First-principles data

interstitial O in amorphous In-Ga-Zn oxide (In:Ga:Zn = 1:2:1), at a site where it rests at charge 0 as a peroxide ion, with O bonded to In at 2.11 Å, Zn at 2.11 Å, and O bonded to Ga at 1.85 Å, In at 2.32 Å | DD-PBE0 (remark: a learned potential made the glass; not checked against measurements, and a related check on crystals missed; a single hole may be bound too weakly; one site in one model) | U_eff: -0.32 eV
COOH adsorbed on Al/Cu-terminated η2-CuAl(001) (axes b < c < a) | RPBE//rev-vdW-DF2 (remark: the same calculation in rev-vdW-DF2 missed its lab check) | ΔEf (vs. H2O(g), CH4(g), H2(g)): 1.44 eV
pristine β-Ga2O3(010), C atom (in C3H9Si; bonded to 3 H and Si; one of 3 alike) of reacted SiMe3Cl (split into C3H9Si (on O) and Cl (on Ga)), areal coverage of 0.73 per square nanometer | r2SCAN ΔSCF on r2SCAN+rVV10 geometries (remark: not checked against measurements; the surface is metastable, as it has a lower form; other products may be lower) | C 1s BE shift referenced to C attached to 3 H and one Si in chlorotrimethylsilane vapor: -0.33 eV | initial-state C 1s chemical shift relative to C bonded to 3 H and Si in gaseous chlorotrimethylsilane (SiMe3Cl): 0.90 eV | final-state contribution to the C 1s core-level shift vs. C bonded to 3 H and Si in gas-phase SiMe3Cl: -1.23 eV
Co (P63/mmc, No. 194), relaxed [0001] tensile loading at a fixed hydrostatic pressure of −2 GPa, stress and strain measured from equilibrium at that pressure | RPBE (remark: not checked against measurements; in PBEsol an instability sets in before the peak) | ideal tensile strength (ITS, first local maximum in true stress): 30.4 GPa | engineering tensile strain at peak stress: 25 %
aqueous cleavage of the Ga-O bond of Ga(OH)2(H2O)-OIn(OH)2(H2O) (a cluster model of an oxide of In, Ga, Zn or Sn, such as IGZO or ITO) by HF2⁻, 3 extra explicit H2O, [etchant] = 1 M, incoming ligand coordinates to the metal first | B3LYP-D4/C-PCM (remark: this method missed its lab check; rough, as its top isn't a saddle; the metal has fewer neighbors than in many solids, so may react far more easily than its film; the metal may hold too few waters; ωB97M-V's barriers on metals are below measured ones; forms with a further bridge, which can be much lower, were left out) | free energy rise between the two structures that determine the ωB97M-V barrier (25 °C): 26.1 kJ mol⁻¹
the reaction Ir(EtCp)(chd)* + O* → Ir(cyclo[C(CHCH3)CHCHCHCH])(chd)* + OH* on Ir(211) precovered with 7.7 O per nm², 1.82 nm² cell, chd: 1,3-cyclohexadiene | RPBE//rev-vdW-DF2 (remark: the clean surface's cell may differ in width) | ΔETS relative to the clean surface (gas-phase reference for both): 4.87 eV
reaction Pt(CH3)2(CO)2* → Pt(CH3)2(CO)* + CO* on Si-terminated PtSi(011) (axes b < a < c) precovered with 17.7 Pt per nm², surface cell area 1.58 nm² | rev-vdW-DF2 | breaking Pt-C bond distance at the TS: 2.48 Å | imaginary frequency of the transition state (magnitude, rigid slab): 108 cm-1 | Bader charge on the adsorbate in the transition state (net): 0.01 e | ZPE correction to the forward barrier: -0.02 eV
adsorbate-free Si0.5Ge0.5(100) with p(2×2) dimer buckling, one impact of a neutral 35 eV Ar atom, incident at 90° to the surface plane, undeflected path 0.80 and 1.81 Å from Ge atoms at the top and 1.5 Å below it, respectively, target temperature 0 K, depth increasing inward from the highest host atom | r2SCAN molecular dynamics (remark: one trajectory, not a mean) | projectile–nearest-atom separation at 29.5 fs: 1.82 Å | projectile–nearest-atom separation at 37.5 fs: 2.68 Å | projectile–nearest-atom separation at 60.6 fs: 2.15 Å | projectile–nearest-atom separation at 102.7 fs: 3.15 Å | projectile–nearest-atom separation at 135.7 fs: 3.10 Å | projectile–nearest-atom separation at 182.9 fs: 3.92 Å
boron-doped In2O3 (Ia-3) containing 9.5×10²⁰ cm⁻³ of substitutional B_In (3.12% of that sublattice), periodic neutral impurity centers of point group 1, first coordination shell of 6 O, pristine r2SCAN lattice vectors, non-SOC calculation | TASK on r2SCAN geometries (remark: not checked against measurements) | computed band gap Eg of the undoped host: 2.672 eV
Cu(P(CH3)3)(acac) adsorbed on Al-terminated θ-CuAl2(001) precovered with 21.9 Cu per nm², 1.83 nm² cell, acac: acetylacetonate | r2SCAN+rVV10//rev-vdW-DF2 (remark: the same calculation in rev-vdW-DF2 missed its lab check on clean surfaces; the surface itself rearranges; a bond is so stretched that an adsorbate may be little more than its pieces; the layer rearranges into a lower form than its reference; an adsorbed state may be short-lived; it may split as it lands; the layer is metastable; the clean surface was searched harder than the layer) | weakening of adsorption relative to the clean surface (positive if weaker): 0.37 eV
Pt interstitial in hydrogenated amorphous silicon carbonitride (a-SiCN:H, 39 at.% H), q = +3, average of the lowest-energy sites of the cells | r²SCAN (remark: the glass is a bond-switching model; charge or spin leaves the guest in some cells) | Bader effective charge of Pt, positive for electron loss: -0.45 e | net spin magnetization: 1 μ_B
LiNbO3-type LiTaO3, Pd on the Li site (Pd_Li), atoms exchanged with reservoirs of the pure elements | HSE (remark: a hybrid suits this metal reservoir poorly; not checked against measurements) | E_form at the VBM (q = -1): 8.86 eV
first intermediate along the pathway for F⁻-induced breaking of the Si-O bond of SiF3-OSiH3 in water, with SiF3-OSiH3 as a SiO2 cluster model, 1 further explicit water, etchant at 1 mol/L, associative path; at this point: adduct | B3LYP-D4/C-PCM | Si–O distance to the leaving group: 1.656 Å
reaction Ni(CH2CHCH2)(Cp)* → Ni(CH2CHCH2)* + (Cp)* on Ni-terminated δ-Ni2Si(100) (axes b < a < c) precovered with 5.7 CH3 per nm², surface cell area 1.05 nm² | r2SCAN+rVV10//rev-vdW-DF2 (remark: the same calculation in rev-vdW-DF2 missed its lab check on clean surfaces' barriers; the layer rearranges into a higher form than its reference, and a lower one may exist; any barrier to entering the layer is left out; no saddle, and the path may rise further) | top of the proposed energy profile, with the gas-phase reactant as the zero of energy: 0.08 eV
Cl2 adsorbate on a bare β-Si3N4(0001) slab, coverage 0.67 per nm², reacted: split into 2 × Cl (on Si), 1 Cl-Cl bond opened | rev-vdW-DF2//r2SCAN+rVV10 (remark: not checked against measurements; the surface is metastable, as it has a lower form; other products may be lower) | adsorption energy of the reacted state relative to the gas-phase molecule (negative if exothermic): -3.64 eV
2H-MoTe2 (P63/mmc) with Se on 2.08% of the Te sites (5.4×10²⁰ cm⁻³), bulk layered crystal, periodic array of neutral dopants, at the undoped r2SCAN+rVV10 lattice, no spin-orbit coupling | LAK on r2SCAN+rVV10 geometries (remark: not checked against measurements) | number of free carriers each dopant contributes to the host bands: 0.00
amorphous Ga-Zn mixed oxide with a molar Ga-to-Zn ratio of 1:1, O atom (bonded to 2 Ga and 1 Zn; 2.96 Å from the defect) at an O vacancy holding one H (charge -1; as H on metal; the missing O was bonded to 1 Ga and 3 Zn; nearest metals Ga at 1.8 Å, Zn at 2.6 Å, Zn at 2.6 Å, Zn at 2.7 Å and Ga at 2.8 Å) | LAK on r2SCAN geometries (remark: such values missed their lab check; a learned potential made the glass; metals trap two of the electrons; includes a lasting rearrangement of the glass) | ¹⁷O quadrupolar coupling constant C_Q: 5.56 MHz
freestanding (101)-oriented tetragonal Hf0.5Zr0.5O2 (P42/nmc) thin film with a thickness of 5 cation layers, cations ordered in alternating Hf and Zr planes, 4 HF added to each face of the 45 Å² surface cell, Miller indices for a 3.6 × 3.6 × 5.2 Å cell | r2SCAN+rVV10 (remark: not checked against measurements; it may have no barrier to the lower form; sensitive to the arrangement of H; only metastable) | mean bond length of fluorine with 3 cation neighbours on the face of lower vacuum level E_vac: 2.32 Å | ⟨q_Bader⟩ of F bound to 3 cations at the lower-E_vac surface: -0.78 e
aqueous cleavage of the Si-O bond of Si(CH=CH2)(CH3)2-OSiH3 (a cluster model of a silylated oxide or low-k film) by OH⁻, associative pathway, 3 additional explicit waters, etchant concentration 1 mol/L | PBE0-D3(BJ)/SMD//B3LYP-D4 (remark: this method missed its lab check; the change with temperature is unreliable) | log10 of the per-bond transition state theory rate in s⁻¹ at 80 °C in 1 M etchant: 1.0
reaction [Cu(H2O)4]⁺ + C9H6NO⁻ ⇌ [Cu(C9H6NO)(H2O)] + 3 H2O in aqueous solution, ligand, in any protonation state: 8-hydroxyquinolinate | DLPNO-CCSD(T)/CBS//B3LYP-D4 plus ωB97M-V/SMD solvation with no outer waters (remark: the same calculation in ωB97M-V/SMD missed its lab check; the method's mean absolute error on like measurements is 9.5 log units) | log₁₀ K_bind (25 °C): 17.5
AlAs, Cr on the Al site (Cr_Al), total spin moment of 2 μB in the +1 charge state and 3 μB in the 0 charge state | DD-r2SCAN (remark: may be a broken-symmetry spin state; from an extrapolated curve; such barriers missed their lab check, and real ones can be far lower) | Eb,p (classical, CC diagram, q = 0 before capture): 0.13 eV
BaZrO3 perovskite (2 Y_Ba + 1 Ba vacancy per 8 f.u.), most stable configuration found, relaxed to zero stress, Pmm2, apc ≤ bpc ≤ cpc | r2SCAN+rVV10 (remark: not checked against measurements; includes local shifts around the defects) | mean Zr polar displacement ⟨ua⟩: 0.083 Å | mean Zr polar displacement ⟨ub⟩: 0.000 Å | average polar shift of Zr in the c direction: 0.000 Å
RuSi (Pm-3m), Si migration by the vacancy mechanism, self-diffusion | RPBE on r2SCAN geometries (remark: not checked against measurements; activation energies built on it missed their lab check) | barrier to long-range 3D migration: 1.76 eV
N3≡Ga• + OH near the polar-face SiO2/Al0.25Ga0.75N interface, 0.6 Å from interface 1 on the Al0.25Ga0.75N side, metal-face Al0.25Ga0.75N(0001) in contact with SiO2 | HISS (remark: one site in one model; the site was built around H, so may be tight; a lower structure may be missing; the passivant also bonds to other atoms; not checked against measurements) | energy of the passivation reaction with O2 and H2 molecules as atom reservoirs, Fermi level at the mid-gap of Al0.25Ga0.75N, exothermic < 0: -3.23 eV | H2O-based passivation reaction energy with 1/2 H2 by-product (negative if exothermic), Fermi energy at mid-gap of Al0.25Ga0.75N: -0.47 eV
V2N (P-31m, No. 162), Ti diffusing by the vacancy mechanism, V-site substitutional–vacancy pair, vacancy also on the V site | r²SCAN | Bader atomic charge of titanium in the transition-state configuration: 1.34 e | Ti magnetic moment at the saddle point: 0.01 μ_B | relaxation volume at the saddle point: 2.3 Å^3 | shortest Ti-N interatomic distance at the saddle point: 2.01 Å
amorphous In-Ga mixed oxide with a molar In-to-Ga ratio of 3:1, O atom (bonded to 1 In and 2 Ga; to 2 Ga without the defect; 3.70 Å from the defect) at interstitial H (charge +1; as a hydroxyl; nearest metals Ga at 2.2 Å, In at 2.6 Å, In at 3.0 Å, Ga at 3.1 Å and In at 3.2 Å) | r²SCAN (remark: such values missed their lab check; a learned potential made the glass) | ¹⁷O quadrupolar coupling constant C_Q: 4.50 MHz | electric field gradient asymmetry parameter: 0.70
HBr on fluorinated hexagonal La2O3(0001) exposing 15.0 F per 100 Å², associative (non-dissociative) adsorption at 0.83 nm⁻² | r2SCAN+rVV10 (remark: one of several forms of this termination; the surface is metastable, as it has a lower form; at best metastable, as a reacted form is lower in r2SCAN+rVV10) | length of the shortest adsorbate-to-surface Br-La bond: 3.34 Å | shortest donor-H-to-acceptor distance in Br-H···F hydrogen bonds from the adsorbate: 1.93 Å | maximum change in Br–H bond length upon adsorption: 0.018 Å
α-quartz SiO2 (P3221), C on O's site next to a vacancy of O, net spin 1 μB at charge -1 and 0 μB at charge -2 | HSE (remark: such values missed their lab check) | FWHM at 0 K of the luminescence from hole capture by a centre of charge -2: 0.73 eV
Ge(100)-2×1 saturated with one SH and one H per dimer (SH groups aligned on one side of the row), band of the antisymmetric Hf-N stretch of N bonded to two C and Hf (mixed with the rock of CH3 bonded to N; symmetric N-C stretch of CH3 bonded to N; one mode per cell) at the reacting site after the step S-H* + Hf(NMe2)4 → S-Hf(NMe2)3* + HNMe2, cell area 1.3 nm² | r2SCAN+rVV10 (remark: the product may have lower forms) | harmonic frequency: 552 cm-1 | ω_harm (D in place of H): 489 cm-1
interstitial nitrogen near the interface between amorphous Al2O3 and the underlying amorphous InGaZn4O7, on the amorphous InGaZn4O7 side of interface 1 at 1.7 Å, 1 Al + 2 O neighbours in the +3 state and 1 O + 3 Zn in the -1 state | HISS (remark: one site in one model; the glass itself may hold the carrier; not converged with the cell's size; its depth differs with its charge; the same calculation in HSE06 missed its lab check) | +2/0 trap level above the valence band edge of amorphous InGaZn4O7: 2.93 eV
monoclinic HfO2 (P21/c), N on O's site next to a vacancy of O, on the O site with 3 Hf neighbours at a mean 2.08 Å and the O site with 3 Hf neighbours at a mean 2.08 Å, net spin 0 μB at charge +3 and 1 μB at charge +2, in a metastable form at charge +2 | DD-r2SCAN (remark: one charge is never the lowest (negative U); such barriers missed their lab check, and real ones can be far lower) | electron capture barrier from Marcus theory (initial charge state +3): 0.27 eV
amorphous Ga-Zn mixed oxide with a molar Ga-to-Zn ratio of 5:1, Zn atom (bonded to 4 O at 1.89 to 2.08 Å), pristine, quenched model 8 | r2SCAN with semicore states (remark: such values missed their lab check; a learned potential made the glass) | electric quadrupole interaction constant C_Q(⁶⁷Zn): -27.4 MHz